{"formula": "InGaZnO4 (amorphous)", "case": "Ga atom (with a share of the trapped electrons; neighbours O at 1.88, 1.99, 2.09 and 2.11 Å; nearest metal Zn at 2.41 Å; 4.67 Å from the defect) at interstitial H (charge -1; as a hydroxyl; nearest metals Zn at 2.5 Å, Zn at 2.6 Å, In at 2.6 Å, In at 2.8 Å and Ga at 2.9 Å)", "xc": "LAK ΔSCF on r2SCAN geometries", "remark": "not checked against measurements; a learned potential made the glass; metals trap two of the electrons, and in HSE06 such forms are almost never as stable as charge +1; includes a lasting rearrangement of the glass; without the cell's charged background, about 0.2 eV higher per unit of positive charge", "ΔBE(Ga 2p) relative to the Ga mean in the defect-free film [eV]": -0.61}